{"compound": "TiTa2AlC2", "space_group": "P63/mmc", "system": "Si-for-Al substitution (Si_Al), 1 in 8", "method": "HSE06", "substitution energy [eV]": 0.28}
{"compound": "delta′-NbN", "space_group": "P63/mmc", "system": "Re substituting for Nb, 1 in 18", "method": "PET-MAD-S 1.6 (machine-learned potential)", "substitution energy [eV]": 4.40}
{"compound": "RuPdGa2", "space_group": "Fm-3m", "system": "Au-for-Ru substitution (Au_Ru), 1 in 8", "method": "HSE06", "substitution energy [eV]": 1.31}
{"compound": "RhCo8S8", "space_group": "I4/mmm", "system": "Fe-for-Co substitution (Fe_Co), 1 in 16", "method": "r2SCAN+rVV10", "remark": "doubtful: it includes the strain energy of another functional's geometry", "substitution energy [eV]": 0.43}
{"compound": "GdIrIn", "space_group": "P31m", "system": "Rh-for-Ir substitution (Rh_Ir) (next to 6 Gd and 3 In), 1 in 9", "method": "HSE06", "substitution energy [eV]": -0.29}
{"compound": "In4Al3Sb7", "space_group": "Cm", "system": "Sn-for-Sb substitution (Sn_Sb) (site 5 of 7), 1 in 21", "method": "PET-OMAD-S (machine-learned potential)", "substitution energy [eV]": 0.72}
{"compound": "SrZn3Ga", "space_group": "I4mm", "system": "Ge-for-Ga substitution (Ge_Ga), 1 in 5", "method": "PET-MAD-S 1.6 (machine-learned potential)", "substitution energy [eV]": -0.16}
{"compound": "Ti3TaC", "space_group": "C2/m", "system": "P-for-C substitution (P_C), 1 in 6", "method": "SOGGA11", "remark": "doubtful: it includes the strain energy of another functional's geometry", "substitution energy [eV]": 0.51}
{"compound": "strontium orthostannate (Sr2SnO4)", "space_group": "Cmce", "system": "substitutional rhenium impurity at the tin site, 1 in 4", "method": "MACE-MPA-0 (machine-learned potential)", "substitution energy [eV]": 1.27}
{"compound": "CrPd3Au2", "space_group": "P2/m", "system": "Fe-for-Cr substitution (Fe_Cr), 1 in 4", "method": "SevenNet-l3i5 (machine-learned potential)", "substitution energy [eV]": 0.53}
{"compound": "Au2Cu13", "space_group": "P-1", "system": "Pd-for-Au substitution (Pd_Au), 1 in 4", "method": "SevenNet-l3i5 (machine-learned potential)", "substitution energy [eV]": -0.37}
{"compound": "IrRhCuSi", "space_group": "F-43m", "system": "Pd-for-Cu substitution (Pd_Cu), 1 in 8", "method": "r2SCAN", "substitution energy [eV]": 1.23}
{"compound": "Sr2AgGa", "space_group": "P21/m", "system": "Na-for-Sr substitution (Na_Sr) (next to 4 Ag and 3 Ga), 1 in 16", "method": "SG4", "remark": "doubtful: it includes the strain energy of another functional's geometry", "substitution energy [eV]": 0.68}
{"compound": "HfPdSn", "space_group": "P63mc", "system": "Mo-for-Hf substitution (Mo_Hf), 1 in 12", "method": "PBEsol", "substitution energy [eV]": 2.50}
{"compound": "BaPdGa6", "space_group": "P4/mmm", "system": "Cu substituting for Pd, 1 in 4", "method": "HSE06", "substitution energy [eV]": 1.45}
{"compound": "CdAl4As4Se", "space_group": "R3m", "system": "Ge-for-As substitution (Ge_As) (site 1 of 4), 1 in 16", "method": "vdW-DF-cx", "remark": "doubtful: it includes the strain energy of another functional's geometry", "substitution energy [eV]": 1.67}
{"compound": "Nb2WSi3C6", "space_group": "P3m1", "system": "Ge-for-C substitution (Ge_C) (site 1 of 6), 1 in 24", "method": "HSE06", "substitution energy [eV]": 3.46}
{"compound": "FeCo2Ni2", "space_group": "I4mm", "system": "Pd-for-Co substitution (Pd_Co) (next to 8 Co and 4 Fe), 1 in 18", "method": "r2SCAN+rVV10", "remark": "doubtful: it includes the strain energy of another functional's geometry", "substitution energy [eV]": 0.27}
{"compound": "nickel orthogermanate", "space_group": "I41/amd", "system": "Pt-for-Ni substitution (Pt_Ni), 1 in 8", "method": "HSE06", "remark": "doubtful: it includes the strain energy of another functional's geometry", "substitution energy [eV]": 4.85}
{"compound": "NiCu3O6", "space_group": "Cmmm", "system": "H substituting for O (4-fold site), 1 in 18", "method": "HSE06", "remark": "doubtful: it includes the strain energy of another functional's geometry", "substitution energy [eV]": 0.99}
{"compound": "Fe2NiAl3", "space_group": "P4/mmm", "system": "Ga-for-Al substitution (Ga_Al) (next to 6 Al, 4 Fe and 4 Ni), 1 in 12", "method": "PBEsol", "substitution energy [eV]": 0.46}
{"compound": "InS", "space_group": "Pnnm", "system": "Rh substituting for In, 1 in 16", "method": "LDA", "remark": "doubtful: it includes the strain energy of another functional's geometry", "substitution energy [eV]": 0.77}
{"compound": "In2GaP3", "space_group": "Pmn21", "system": "Si substituting for Ga, 1 in 4", "method": "r2SCAN", "remark": "doubtful", "substitution energy [eV]": 1.42}
{"compound": "W2TiMoS8", "space_group": "Pmm2", "system": "P-for-S substitution (P_S) (next to 2 Mo and 1 W), 1 in 32", "method": "PBEsol", "remark": "doubtful: it includes the strain energy of another functional's geometry", "substitution energy [eV]": 1.78}
{"compound": "ZrSnS3Se", "space_group": "P1", "system": "In-for-Sn substitution (In_Sn) (5-fold site), 1 in 4", "method": "MACE-MPA-0 (machine-learned potential)", "remark": "doubtful: it includes the strain energy of another functional's geometry", "substitution energy [eV]": 0.55}
{"compound": "Ga6Al2P7Sb", "space_group": "P1", "system": "In-for-Al substitution (In_Al) (next to 2 P and 2 Sb), 1 in 4", "method": "r2SCAN+D4", "substitution energy [eV]": 0.81}
{"compound": "TlTe", "space_group": "C2/c", "system": "Zn substituting for Tl, 1 in 16", "method": "PBEsol", "substitution energy [eV]": 0.30}
{"compound": "delafossite CuAlO2", "space_group": "R-3m", "system": "Cr substituting for Al, 1 in 16", "method": "BEEF-vdW", "remark": "doubtful: it includes the strain energy of another functional's geometry", "substitution energy [eV]": 2.58}
{"compound": "Mg2HfSnO6", "space_group": "R3", "system": "vanadium-for-Hf substitution, 1 in 4", "method": "r2SCAN-L", "remark": "doubtful: it includes the strain energy of another functional's geometry", "substitution energy [eV]": 4.07}
{"compound": "Zr3TiN", "space_group": "R-3m", "system": "Se substituting for N, 1 in 7", "method": "SevenNet-0 (machine-learned potential)", "substitution energy [eV]": 3.54}
{"compound": "ZrTi2PdO", "space_group": "I4/mcm", "system": "N-for-O substitution (N_O), 1 in 6", "method": "PBEsol", "substitution energy [eV]": 1.36}
{"compound": "In4N2PAs", "space_group": "P-42m", "system": "S-for-P substitution (S_P), 1 in 4", "method": "HSE06", "remark": "doubtful: it includes the strain energy of another functional's geometry", "substitution energy [eV]": -0.99}